robinsonite (Pb4Sb6S13): theory against experiment

Density. Calculations give 5.77 g/cm³ with r2SCAN+rVV10. Measurements give 5.7 g/cm³ (robinsonite, monoclinic, X-ray density) and 5.743 g/cm³ (robinsonite, monoclinic, X-ray density).